Calculated properties

Crystal, System, Method, Remark, Al 2p3/2 core-level binding energy shift ΔEB referenced to Al bonded to O and 2 C in the free Al(CH3)2(OiPr) molecule [eV]
chlorinated α-Al2O3(0001) slab with a terminal Cl density of 5.1 nm⁻² and a bridging OH density of 5.1 nm⁻², "Al atom (in C4H10AlO; bonded to O and C, and to 3 O of the surface) of the adsorbed product of the step O-H* + AlMe2(OiPr) → O-AlMe(OiPr)* + CH4, surface coverage 0.73 nm⁻²", HSE06 ΔSCF on r2SCAN+rVV10 geometries, not checked against measurements; the product may have lower forms, 1.76